compound & space group & theory & result \\
\hline
Pd2Pt2Sn & C2/m & DFT (r2SCAN) & electric field gradient Vzz at Pd 3.77 ×10²¹ V/m²; asymmetry parameter of the electric field gradient at Pd 0.79; magnitude of the Pd quadrupole coupling constant 60.1 MHz; highest nuclear quadrupole resonance frequency of palladium 16.5 MHz; electric field gradient Vzz at Sn -3.05 ×10²¹ V/m²; asymmetry parameter of the electric field gradient at Sn 0.06 \\
Y2O2Se & P-3m1 & DFT (r2SCAN) & electric field gradient Vzz at Se 6.41 ×10²¹ V/m²; asymmetry parameter of the electric field gradient at Se 0.00 \\
ordered HfFeIrGa0.5Al0.5 & P-4m2 & DFT (r2SCAN) & electric field gradient Vzz at Al -0.04 ×10²¹ V/m²; asymmetry parameter of the electric field gradient at Al 0.00; magnitude of the Al quadrupole coupling constant 0.142 MHz; highest nuclear quadrupole resonance frequency of aluminum 0.043 MHz \\
BaAg2BSe4 & I-42m & DFT (r2SCAN) & electric field gradient Vzz at Ag 7.04 ×10²¹ V/m²; asymmetry parameter of the electric field gradient at Ag 0.00; electric field gradient Vzz at Ba -1.83 ×10²¹ V/m²; asymmetry parameter of the electric field gradient at Ba 0.00; magnitude of the Ba quadrupole coupling constant 10.5 MHz; highest nuclear quadrupole resonance frequency of barium 5.23 MHz \\
Pd3PtSb & C2/m & DFT (r2SCAN) & electric field gradient Vzz at Sb 8.39 ×10²¹ V/m²; asymmetry parameter of the electric field gradient at Sb 0.63; magnitude of the Sb quadrupole coupling constant 110 MHz; highest nuclear quadrupole resonance frequency of antimony 31.0 MHz \\
Ni3BaSb2 & C2/m & DFT (r2SCAN) & electric field gradient Vzz at Ba -6.13 ×10²¹ V/m²; asymmetry parameter of the electric field gradient at Ba 0.30; magnitude of the Ba quadrupole coupling constant 35.0 MHz; highest nuclear quadrupole resonance frequency of barium 17.8 MHz \\
C5H6BrNO4S & P21/c & r2SCAN+rVV10 & electric field gradient Vzz at N -3.00 ×10²¹ V/m²; asymmetry parameter of the electric field gradient at N 0.07; magnitude of the N quadrupole coupling constant 1.48 MHz; highest nuclear quadrupole resonance frequency of nitrogen 1.14 MHz; electric field gradient Vzz at S -1.35 ×10²¹ V/m²; asymmetry parameter of the electric field gradient at S 0.37 \\
TaPaNa2N4 & P2/m & DFT (r2SCAN) & electric field gradient Vzz at Pa 64.0 ×10²¹ V/m²; asymmetry parameter of the electric field gradient at Pa 0.53; electric field gradient Vzz at Ta -23.3 ×10²¹ V/m²; asymmetry parameter of the electric field gradient at Ta 0.72; magnitude of the Ta quadrupole coupling constant 1786 MHz; highest nuclear quadrupole resonance frequency of tantalum 362 MHz \\
AlBaBrCl4 & C2/m & r2SCAN+rVV10 & electric field gradient Vzz at Ba 7.26 ×10²¹ V/m²; asymmetry parameter of the electric field gradient at Ba 0.76; magnitude of the Ba quadrupole coupling constant 41.4 MHz; highest nuclear quadrupole resonance frequency of barium 22.6 MHz; electric field gradient Vzz at Al 1.23 ×10²¹ V/m²; asymmetry parameter of the electric field gradient at Al 0.71 \\
NaSrB12 & Fm-3m & DFT (r2SCAN) & electric field gradient Vzz at Na 0.00 ×10²¹ V/m²; electric field gradient Vzz at Sr 0.00 ×10²¹ V/m²; electric field gradient Vzz at B -1.53 ×10²¹ V/m²; asymmetry parameter of the electric field gradient at B 0.06; magnitude of the B quadrupole coupling constant 1.50 MHz; highest nuclear quadrupole resonance frequency of boron 0.752 MHz \\
Pt3PdCa2Ge4 & P-4m2 & DFT (r2SCAN) & electric field gradient Vzz at Ca 0.81 ×10²¹ V/m²; asymmetry parameter of the electric field gradient at Ca 0.36; magnitude of the Ca quadrupole coupling constant 0.802 MHz; highest nuclear quadrupole resonance frequency of calcium 0.170 MHz; electric field gradient Vzz at Pd 5.93 ×10²¹ V/m²; asymmetry parameter of the electric field gradient at Pd 0.00 \\
Ti6RhS12 & C2/m & DFT (r2SCAN) & electric field gradient Vzz at Rh -1.60 ×10²¹ V/m²; asymmetry parameter of the electric field gradient at Rh 0.13 \\
Hf2N & P-3m1 & DFT (r2SCAN) & electric field gradient Vzz at Hf -2.86 ×10²¹ V/m²; asymmetry parameter of the electric field gradient at Hf 0.00; magnitude of the Hf quadrupole coupling constant 233 MHz; highest nuclear quadrupole resonance frequency of hafnium 50.0 MHz; electric field gradient Vzz at N -0.37 ×10²¹ V/m²; asymmetry parameter of the electric field gradient at N 0.00 \\
Rh5In2As & Pbam & DFT (r2SCAN) & electric field gradient Vzz at In 8.20 ×10²¹ V/m²; asymmetry parameter of the electric field gradient at In 0.15; magnitude of the In quadrupole coupling constant 153 MHz; highest nuclear quadrupole resonance frequency of indium 25.5 MHz; electric field gradient Vzz at As 8.36 ×10²¹ V/m²; asymmetry parameter of the electric field gradient at As 0.33 \\
HgCdTeS & R3m & r2SCAN+rVV10 & electric field gradient Vzz at Cd 2.42 ×10²¹ V/m²; asymmetry parameter of the electric field gradient at Cd 0.00; electric field gradient Vzz at Te 3.37 ×10²¹ V/m²; asymmetry parameter of the electric field gradient at Te 0.00; electric field gradient Vzz at S 0.36 ×10²¹ V/m²; asymmetry parameter of the electric field gradient at S 0.00 \\
InRh2Mg & P4/mmm & DFT (r2SCAN) & electric field gradient Vzz at Mg -0.28 ×10²¹ V/m²; asymmetry parameter of the electric field gradient at Mg 0.00; magnitude of the Mg quadrupole coupling constant 1.32 MHz; highest nuclear quadrupole resonance frequency of magnesium 0.397 MHz; electric field gradient Vzz at Rh -1.04 ×10²¹ V/m²; asymmetry parameter of the electric field gradient at Rh 0.18 \\